Relaxed structures from a DFT study of the gas-phase silylation MoBr4 + Si2Cl6 → Mo(SiCl3)Br3 + SiBrCl3

They can include metastable forms and fragments. Learned potentials proposed many of the starting structures.

A free molecule (3 Br, 3 Cl, 1 Mo and 1 Si atoms, triplet), relaxed in ωB97X-D3(BJ):
8
pbc="F F F"
Mo 0.645 -0.787 0.987
Br -0.793 -2.63 0.726
Br 2.728 -0.782 -0.105
Br 0.251 0.742 2.73
Cl -2.415 0.877 -0.22
Si -0.461 0.562 -0.705
Cl -0.399 -0.361 -2.52
Cl 0.445 2.378 -0.893

A free molecule (3 Br, 3 Cl, 1 Mo and 1 Si atoms, singlet), relaxed in ωB97X-D3(BJ):
8
pbc="F F F"
Mo 1.204 -0.201 0.703
Br 1.653 -2.288 -0.275
Br 0.192 -0.149 2.821
Br 2.274 1.724 -0.122
Cl -2.197 -1.351 -0.137
Si -0.866 0.147 -0.508
Cl -1.732 1.911 0.036
Cl -0.528 0.206 -2.518

The reactants' complex (4 Br, 6 Cl, 1 Mo and 2 Si atoms, triplet), relaxed in ωB97X-D3(BJ):
13
pbc="F F F"
Mo -0.99 -2.698 1.104
Br -1.349 -4.175 2.907
Br -2.228 -0.745 1.571
Br 1.333 -2.293 1.001
Br -1.776 -3.792 -0.835
Cl -0.517 -0.471 -1.779
Si 0.824 1.049 -1.638
Cl 0.642 2.224 -3.28
Cl 2.702 0.295 -1.543
Si 0.422 2.352 0.227
Cl -1.542 2.852 0.28
Cl 0.932 1.37 1.922
Cl 1.547 4.032 0.063
